Calculated properties

- InTe (indium monotelluride) (R3m), -4.5% (0001) biaxial strain: PET-MAD-S 1.6+D3(BJ) (machine-learned potential) strain energy per atom 33.66 meV atom⁻¹, ⟨σ∥⟩ (tension positive) -3.630 GPa
- MoO12Y6 (R-3), under uniaxial strain of +3% in the [11-20] direction: GGA-PBEsol strain energy per atom 5.582 meV atom⁻¹, uniaxial tensile stress (negative in compression) 4.383 GPa
- Ag3Ba2LiY2 (I4mm), under uniaxial strain of -1.5% in the [001] direction: MACE-MPA-0 (machine-learned potential) strain energy per atom 0.969 meV atom⁻¹, uniaxial tensile stress (negative in compression) -0.719 GPa
- SSb4Se4Te (P2/m), -0.5% (001) biaxial strain: MACE-MPA-0+D3(BJ) (machine-learned potential) strain energy per atom 0.235 meV atom⁻¹, ⟨σ∥⟩ (tension positive) -0.291 GPa
- WAs2 (tungsten diarsenide) (C2/m), +1.2% (010) biaxial strain: PET-OMat-S (machine-learned potential) strain energy per atom 4.310 meV atom⁻¹, ⟨σ∥⟩ (tension positive) 3.248 GPa
- CaF2-type platinum dialuminide, +1.12% shear deformation between [001] and [110]: PET-MAD-S 1.6 (machine-learned potential) strain energy per atom 0.321 meV atom⁻¹, stress in shear 0.457 GPa
- cubic titanium carbide, under uniaxial strain of +2% in the [111] direction: MEAM (force field) strain energy per atom 4.332 meV atom⁻¹, uniaxial tensile stress (negative in compression) 6.412 GPa
- BN (F-43m), -0.5% uniaxial strain along [111]: LDA strain energy per atom 0.591 meV atom⁻¹, uniaxial tensile stress (negative in compression) -5.214 GPa
- AlTa2Zn (Amm2), +2% (001) biaxial strain: PET-MAD-S 1.6 (machine-learned potential) strain energy per atom 12.14 meV atom⁻¹, ⟨σ∥⟩ (tension positive) 5.827 GPa
- ordered InSe0.5S0.5 (Cm), under uniaxial strain of +1% in the [010] direction: MACE-MPA-0+D3(BJ) (machine-learned potential) strain energy per atom 0.432 meV atom⁻¹, uniaxial tensile stress (negative in compression) 0.552 GPa
- IKO6Pt (P312), +1.5% (11-20) biaxial strain: LDA strain energy per atom 1.989 meV atom⁻¹, ⟨σ∥⟩ (tension positive) 1.383 GPa
- ordered Ge0.125Si0.875 (P-4m2), under uniaxial strain of -4.5% in the [001] direction: GFN1-xTB (tight binding) strain energy per atom 11.68 meV atom⁻¹, uniaxial tensile stress (negative in compression) -3.548 GPa
- AuGaZr (F-43m), under uniaxial strain of +1.5% in the [001] direction, other dimensions fixed: r²SCAN strain energy per atom 2.415 meV atom⁻¹, uniaxial tensile stress (negative in compression) 2.568 GPa
- GeO6Se2 (P21/c), -1% (100) biaxial strain: r²SCAN strain energy per atom 0.712 meV atom⁻¹, ⟨σ∥⟩ (tension positive) -0.817 GPa
- InAl2NAs2 (P3m1), -3% biaxial strain in the (0001) plane: LDA strain energy per atom 20.99 meV atom⁻¹, ⟨σ∥⟩ (tension positive) -5.920 GPa
- AlB2N3 (Imm2), +2% (010) biaxial strain: GGA-PBEsol strain energy per atom 11.63 meV atom⁻¹, ⟨σ∥⟩ (tension positive) 12.63 GPa
- HfSiO4 (hafnium silicate) (I41/amd), under uniaxial strain of +1.5% in the [001] direction, other dimensions fixed: GGA-PBEsol strain energy per atom 3.310 meV atom⁻¹, uniaxial tensile stress (negative in compression) 6.977 GPa
- beta-gallium(II) sulfide (P63/mmc), +2.25% shear deformation between [1-100] and [11-20]: r2SCAN+D3(BJ) strain energy per atom 1.547 meV atom⁻¹, stress in shear 1.027 GPa
- Cd2MgTe4Zn (Cm), -3% (010) biaxial strain: PET-MAD-S 1.6 (machine-learned potential) strain energy per atom 12.39 meV atom⁻¹, ⟨σ∥⟩ (tension positive) -2.027 GPa
- Ge3Si11 (R3m), +2.4% uniaxial strain along [1-100]: r²SCAN strain energy per atom 6.089 meV atom⁻¹, uniaxial tensile stress (negative in compression) 3.928 GPa
- InGa2P2Sb (Imm2), -2.25% uniaxial strain along [010], other dimensions held: GGA-PBEsol strain energy per atom 4.921 meV atom⁻¹, uniaxial tensile stress (negative in compression) -2.927 GPa
- 3R-CuO2Y, under uniaxial strain of +2% in the [11-20] direction: r2SCAN+D3(BJ) strain energy per atom 2.832 meV atom⁻¹, uniaxial tensile stress (negative in compression) 2.979 GPa
- NbAs (niobium arsenide) (I41md), -1.2% (100) biaxial strain: r²SCAN strain energy per atom 4.254 meV atom⁻¹, ⟨σ∥⟩ (tension positive) -3.296 GPa
- Cd2SnO4 (Pbam), +3.6% shear strain between [001] and [010]: CHGNet 0.3.0+D3(BJ) (machine-learned potential) strain energy per atom 2.024 meV atom⁻¹, stress in shear 1.343 GPa